Calculated properties

formula	case	functional	remark	isotropic ⁶⁹Ga hyperfine coupling a [MHz]	axial ⁶⁹Ga hyperfine coupling b (A∥ = a + 2b) [MHz]
gallium(III) nitride (GaN)	Mn–vacancy defect pair (Mn_Ga–V_Ga), charge +2, spin 5/2, about Cs symmetry, nucleus: Ga with 4 N at 1.93 to 1.95 Å, 5.17 Å from the atom with the most spin	DD-PBE0 on HSE06 geometries	a state with opposed spins is lower; the ground state is unsure; the isotropic part lacks core polarization	-19.7	0.22